Calculated properties

* otherwise H-covered Si(110), band of the bend of SiH bonded to Ge and two Si (mixed with the bend of SiH bonded to three Si; 2 modes per cell) at the reacting site after the step SiHCl3(g) → SiHCl2* + Cl* (at two bonded surface atoms (bare Ge and bare Ge)), 1.3 nm² cell: rev-vdW-DF2 (remark: not checked against measurements; the product may have lower forms) infrared intensity per cell for polarization perpendicular to the surface 0.3 km/mol
* alpha-Al2O3 [R-3c], Te on O's site, net spin 0 μB at charge +4 and 1 μB at charge +3: DFT (r2SCAN) (remark: it has rearranged away from the named sites; one charge is never the lowest (negative U); an unsure charge correction; such values missed their lab check) emission bandwidth at 0 K for electron capture by a center of charge +4 0.66 eV, full width at half maximum of the emission band at 0 K for hole capture at charge +3 0.64 eV
* gaseous butanal, C atom (bonded to 2 H and 2 C; C-C 1.50 to 1.52 Å), free molecule: CCSD(T) with a fixed core hole on r²SCAN+rVV10 geometries C 1s binding energy shift relative to C bonded to 4 H in gas-phase CH$_{4}$ 0.25 eV
* bilayer of GaSe-type GaInS2 (S-Ga-In-S from the bottom) on SnS2 midway between AbC AccA and AbC BaaB stacking, stacking written from the bottom layer up, anion sites capitalized, lattice mismatch fully accommodated by strain: HSE06-D3(BJ) on r²SCAN+rVV10 geometries (remark: not checked against measurements; sensitive to the layer spacing, which this method didn't relax) energy relative to AbC AccA stacking 23.19 meV per unit cell
* gaseous InF3(thf), name: trifluoro(tetrahydrofuran)indium: G0W0@ωB97X-D3(BJ)//ωB97X-D3(BJ) (remark: not checked against measurements) E$_{B}$ of occupied level 2 (numbered from the HOMO, degenerate levels grouped) 13.1 eV, E$_{B}$ of occupied level 3 (numbered from the HOMO, degenerate levels grouped) 13.2 eV, E$_{B}$ of occupied level 4 (numbered from the HOMO, degenerate levels grouped) 13.4 eV, E$_{B}$ of occupied level 5 (numbered from the HOMO, degenerate levels grouped) 13.5 eV, E$_{B}$ of occupied level 6 (numbered from the HOMO, degenerate levels grouped) 14.0 eV, E$_{B}$ of occupied level 7 (numbered from the HOMO, degenerate levels grouped) 14.1 eV
* ZrSiO$_{4}$ [I4$_{1}$/amd], K replacing Si (K$_\text{Si}$): DD-RSH-CAM d$_{NN}$(K–O) at q = +3 2.29 Å, magnitude of the K displacement from its lattice site for defect charge +3 1.43 Å, d$_{NN}$(K–O) at q = +2 2.29 Å, magnitude of the K displacement from its lattice site for defect charge +2 1.39 Å, d$_{NN}$(K–O) at q = +1 2.27 Å, magnitude of the K displacement from its lattice site for defect charge +1 1.26 Å
* β-Si$_{3}$N$_{4}$ [P6$_{3}$/m], Tc replacing Si (Tc$_\text{Si}$), charge -2, spin 1/2, about C1 symmetry, nucleus: Si with 4 N at 1.64 to 1.77 Å, 2.94 Å from the atom with the most spin: r²SCAN on HSE06 geometries Voronoi spin population of the atom 0.007 electrons
* aqueous cleavage of the Ti-N bond of Ti(OH)3-NHTi(OH)3 (a cluster model of the oxidised surface of a nitride of Ti) by NH2OH (by its O), extra explicit waters: 3, etchant: 1 M, path: new group binds to the metal first: ωB97M-V/SMD//B3LYP-D4 (remark: this method missed its lab check; includes the metal's uptake of water; the metal may hold too few waters; forms with a further bridge, which can be much lower, were left out) electronic energy change on forming the reactant complex from the isolated reactants -109.2 kJ mol⁻¹, electronic energy ΔE of transition state 1 (hydrogen transfer and Ti–O bond formation) referenced to the free reactants -90.3 kJ mol⁻¹, electronic energy of the pre-cleavage intermediate bearing a new non-water ligand on the metal, referenced to the free reactants -115.0 kJ mol⁻¹
* ZrN [Fm$\bar{3}$m], Sc diffusing by the vacancy mechanism, Zr-site substitutional–vacancy pair, vacancy also on the Zr site: optB86b-vdW on r²SCAN geometries (remark: not checked against measurements; activation energies built on it missed their lab check) migration barrier in all three dimensions 4.46 eV, highest saddle-point energy for solute jumps, relative to the most stable solute–vacancy pair 3.80 eV
* pristine (111) facet of Rh, ordered monolayer of the sulfonic acid C8H18O3S (R-SO3H → RSO3* + ½ H2, R = octyl), grafting density 4.02 molecules/nm², 1 per simulation cell: rev-vdW-DF2 (remark: this kind of calculation missed its lab check) monolayer height, measured from the uncoated surface's highest atom to the molecules' highest atom with H omitted 10.5 Å
* Ba,Mo-codoped polar orthorhombic HfO$_{2}$ (Pca2₁) with 6.25% Ba and 6.25% Mo on the cation sites, unstressed, a single quasi-random Hf$_{28}$Ba$_{2}$Mo$_{2}$O$_{64}$ supercell, uniform P reversal in which polar and spacer layers trade places: HSE06 on r²SCAN+rVV10 geometries calculated E$_{g}$ (at the transition state) 3.25 eV
* a 3-atom Sn cluster on bare GaAs(110), lowest flat-lying form: r²SCAN+rVV10 (remark: the flat form isn't level) minimum Sn-Sn interatomic distance in the cluster 2.88 Å, distance to the nearest surface Ga atom 2.69 Å, net Bader charge of the cluster 0.71 e, μ$_{spin}$(cluster), Hirshfeld 0.0 Bohr magnetons, cluster–substrate binding energy excluding the relaxation of the detached cluster (positive = bound) 4.06 eV
* a-InGaO (In:Ga = 3:1), In atom (bonded to 6 O; 3.93 Å from the defect) at an O vacancy holding one H (charge -1; as H on metal; the missing O was bonded to 4 In; nearest metals In at 1.7 Å, In at 2.3 Å, In at 2.4 Å, In at 2.7 Å and In at 3.2 Å): DFT (r2SCAN) (remark: such values missed their lab check, which had only other elements; a learned potential made the glass; it may ionize in a larger cell; metals trap two of the electrons, and in HSE06 such forms are almost never as stable as charge +1) QCC C_Q for In-115 -135 MHz, η$_{Q}$ 0.34
* rutile TiO2 [P42/mnm], Mg on Ti's site next to Mg on Ti's site, charge -1, spin 1/2, about C1 symmetry, nucleus: Mg with 6 O at 1.90 to 2.07 Å, part of the defect, 2.07 Å from the atom with the most spin: r²SCAN on HSE06 geometries (remark: this charge is never the stable one; the isotropic part lacks core polarization) ²⁵Mg isotropic hyperfine coupling constant 1.66 MHz, ²⁵Mg axial hyperfine parameter b (A∥ = a + 2b) -0.22 MHz
* oxygen interstitial near the heterointerface of an amorphous Al$_{2}$O$_{3}$ film on amorphous In$_{3}$GaZn$_{2}$O$_{8}$, located 0.3 Å inside the amorphous Al$_{2}$O$_{3}$ layer from interface 1, coordinated by 3 Al at charge 0 and by 3 Al + 1 In at charge -2: TASK (remark: one site in one model; shallow levels aren't counted; the defect moves or rebonds away from this site) stable charge state at the a-In$_{3}$GaZn$_{2}$O$_{8}$ VBM 0.00 e, stable charge state at the CBM of amorphous In$_{3}$GaZn$_{2}$O$_{8}$ -2 e
* Co impurity at the Σ27 (115)/[1$\bar{1}$0] symmetric tilt grain boundary in fcc Cu, substitutional (Cu replaced), solute loading 1.0 atoms per nm²: LDA + Landauer transport (remark: the same calculation in r2SCAN missed its lab check on pure metals' clean boundaries; may depend on the cell's size; the solute hardly binds there; the solute's site lies off the boundary plane; what a magnetic solute adds depends strongly on the functional; may not be converged; the boundary changed form in its last relaxation) added area-specific resistance vs. the undoped boundary 0.086 fΩ m², RA product 0.204 fΩ m², mean reflection coefficient for electrons 18.8 %, area-normalized Landauer conductance 0.9204 ×10¹⁵ S/m²
* H-capped Ge(100)-(2×1) dimer surface, one H per dimer atom, after Cl substitution of 3.1 H per square nanometre, reaction H(surface) + HCl(g) → Cl(surface) + H2(g), simulation cell with a 1.28 nm² cross-section parallel to the surface: RPBE//r²SCAN+rVV10 (remark: r2SCAN+rVV10 missed its lab check on metals) integral reaction energy at this coverage, averaged from zero coverage -0.53 eV, mean differential reaction energy over the coverage step from 1.6 per nm² to this coverage -0.48 eV
* hydroxylated monoclinic HfO2(-111), with 2.3 terminal OH and 2.3 bridging OH per nm², reaction W(CO)6 → W(CO)5* + CO (neutral ligand's displacement), 1.31 nm² cell: r²SCAN+rVV10 (remark: a more strongly bound state lies off this path) ΔZPE‡ (transition state minus adsorbed state) -0.04 eV, zero-point vibrational contribution to ΔE$_{ads}$ in the pre-reaction state 0.03 eV
* the reaction HI* + O* → OH* + I* on Co/Si-terminated CoSi2(110): harmonic transition-state theory on rev-vdW-DF2 (remark: this method missed its lab check on barriers; a lower minimum lies just before the saddle) log₁₀(k$_{1}$/s⁻¹), forward step, per site with θ = 1 for each adsorbed reactant, T = 200 °C 13.0, log₁₀(k$_{1}$/s⁻¹), forward step, per site with θ = 1 for each adsorbed reactant, T = 300 °C 13.0, log₁₀(k$_{1}$/s⁻¹), forward step, per site with θ = 1 for each adsorbed reactant, T = 400 °C 12.8
* In-Ga-Zn oxide (amorphous, 2:1:1 metal atomic ratio), O atom (bonded to 4 In; 3.52 Å from the defect) at an O vacancy holding one H (charge +1; as H on metal; the missing O was bonded to 1 In and 2 Ga; nearest metals Ga at 1.7 Å, Ga at 2.2 Å, In at 2.3 Å, In at 3.0 Å and Zn at 3.4 Å): LAK on r²SCAN geometries (remark: such values missed their lab check; a learned potential made the glass) NQCC C_Q for ¹⁷O 2.01 MHz
* reaction of TaCl$_{2}$F$_{3}$ with HCl to form TaCl$_{3}$F$_{2}$ and HF in the gas phase: transition-state theory with Eckart tunneling on CCSD(T)//ωB97X-D3(BJ) (remark: the same calculation in ωB97M-V missed its lab check on rates; its basis overbinds saddles with such heavy atoms, so the barrier is probably too low) log₁₀ of the rate coefficient in cm³ molecule⁻¹ s⁻¹ at 100 °C in the high-pressure limit -17.1, log₁₀ of the rate coefficient in cm³ molecule⁻¹ s⁻¹ at 200 °C in the high-pressure limit -16.3, log₁₀ of the rate coefficient in cm³ molecule⁻¹ s⁻¹ at 300 °C in the high-pressure limit -15.8, log₁₀ of the rate coefficient in cm³ molecule⁻¹ s⁻¹ at 400 °C in the high-pressure limit -15.4
* reaction Cu(P(CH3)3)(Cp)* → Cu(Cp)* + P(CH3)3* on Al-terminated θ-CuAl2(001) precovered with 3.3 (Cp) per nm², 1.83 nm² of surface per periodic cell: RPBE//rev-vdW-DF2 (remark: the barrier may be far too high, as the path may not begin at the reactant's lowest pose; the layer rearranges into a higher form than its reference, and a lower one may exist; the search may have missed a lower arrangement of the layer; it binds differently on the clean surface) change in apparent activation energy relative to the clean surface, both measured from the gas phase 2.80 eV
* SiO$_{2}$/GaN system (polar GaN orientations), N atom (bonded to 1 Si at 1.77 Å and 3 Ga at 1.94 to 2.00 Å; bonded to the added Si; 1.5 Å into the GaN from the interface at the Ga face (0001) of GaN) at a Ga dangling bond (backed by three N) with Si in place of the Ga (charge +1; spin moment 1 μB; 0.8 Å into the GaN from the interface at the Ga face (0001) of GaN) in a stack: HSE06 ΔSCF (remark: atoms' shifts narrowly missed their lab check; one small model of the interface; the mean of any spin-split line) N 1s core-level shift relative to the same atom in the defect-free structure 1.07 eV
* ferroelectric orthorhombic (Pca2_1) Hf$_{0.5}$Zr$_{0.5}$O$_{2}$(111) sandwiched between short-circuited Rh(111) electrodes, 6 cation planes thick, ordered alloy, fcc Rh strained to fit the film, abrupt single-domain model, polarization counted from cubic fluorite, with 1/2 N added for each outermost cation at its top interface, polarized away from the top interface, planes counted from the interface that the polarization points away from: r²SCAN+rVV10 (remark: not checked against measurements) layer-resolved density of states at E$_{F}$ for cation layer 1 0.028 per eV per cation, layer-resolved density of states at E$_{F}$ for cation layer 2 0.0015 per eV per cation, layer-resolved density of states at E$_{F}$ for cation layer 3 9.7e-05 per eV per cation, layer-resolved density of states at E$_{F}$ for cation layer 4 0.00017 per eV per cation, layer-resolved density of states at E$_{F}$ for cation layer 5 0.0040 per eV per cation, layer-resolved density of states at E$_{F}$ for cation layer 6 0.065 per eV per cation
* InF3(01-12), reaction In* + 3 F* + 2 Hacnac(g) → In vacancy + InF(acnac)2(g) + 2 HF(g) (acnac = 4-iminopent-2-en-2-olate) at a top In atom (originally bonded to 6 F), 1.17 nm² cell: r²SCAN+rVV10 (remark: this method missed its lab check on which materials etch) overall reaction energy, normalised to the number of atoms removed 3.78 eV
* MgZnO2 (Pmc21) with Cl on 6.25% of the O sites (2.6×10²¹ cm⁻³), ordered alloy, periodic array of neutral dopants, site beside 2 Mg and 2 Zn, at the undoped r2SCAN lattice, site symmetry m, no spin-orbit coupling: LAK on r²SCAN geometries (remark: not checked against measurements; another form is close in energy, and other methods may prefer it) E$_{F}$ relative to the CB edge (undoped host, equal number of excess electrons, jellium countercharge) 1.561 eV
* gaseous SiMe(NMe2)3, name: tris(dimethylamino)(methyl)silane: binary-encounter-Bethe (BEB) theory on G0W0 levels//ωB97X-D3(BJ) (remark: not checked against measurements) peak position of the electron-impact ionization cross section 72 eV
* clean 2×2-reconstructed AlN(0001) with aluminum adatoms, reaction AsH3(g) → AsH2* + H* (dissociative adsorption; AsH2 goes to the Al rest atom and H to the Al adatom) at an adatom and the nearest rest atom (bare Al and bare Al), calculated in a cell of 1.00 square nanometers: r²SCAN+rVV10 TS bond length of the new As-Al bond 2.49 Å, TS bond length of the new H-Al bond 2.14 Å, TS bond length of the scissile As-H bond 1.70 Å, lower bound for the imaginary frequency ν‡ at the saddle point 768 1/cm
* amorphous Zr2Al2O7, one Kr atom, at one cell's lowest site, centred 2.19 Å from the nearest atom of the undisturbed glass, closest contact Kr to O 2.61 Å, at rest: r²SCAN+rVV10 (remark: a learned potential made the glass; bonds of the glass change) largest harmonic wavenumber of the guest species with the host immobilized 180 1/cm, 2nd highest harmonic vibrational wavenumber of the guest in the rigid glass 180 1/cm, 3rd highest guest harmonic frequency in the frozen-host approximation 100 1/cm
* 4H-SiC, Be replacing Si paired with Ge replacing Si (Be$_\text{Si}$–Ge$_\text{Si}$), 4H polytype, charge -2, on the Si site with 4 C at 1.89 to 1.90 Å, atom: Be with 4 C at 1.87 to 1.92 Å, part of the defect: HSE06 ΔSCF on r²SCAN geometries (remark: such values missed their lab check, which had only other elements) ΔE$_{B}$(Be 1s) relative to Be_Si (q = -2) -0.07 eV
* PtSi [Pnma], MnP-type, b < a < c, uniaxial tension along [010], all other stress components relaxed: RPBE (remark: in r2SCAN the structure is unstable, or nearly so, even before it's strained) tensile Cauchy stress σ at a strain of 1% 1.39 GPa, tensile Cauchy stress σ at a strain of 2.5% 3.50 GPa, tensile Cauchy stress σ at a strain of 5% 7.03 GPa, tensile Cauchy stress σ at a strain of 7.5% 10.4 GPa, tensile Cauchy stress σ at a strain of 10% 13.3 GPa, tensile Cauchy stress σ at a strain of 12.5% 15.5 GPa
* shorted FeCAP made of (001)-oriented Pca21 Hf$_{0.5}$Zr$_{0.5}$O$_{2}$ and Mo(110) electrodes, 8 cation planes, ordered alloy, bcc Mo strained to fit the film, single-domain abrupt model, P vs cubic fluorite, top-interface electrode layer of W instead of Mo: TASK on r²SCAN+rVV10 geometries (remark: not checked against measurements; such voltages were far off in lab checks, mostly with the wrong sign) built-in bias from the top-minus-bottom electron barrier difference at zero electric displacement 0.19 V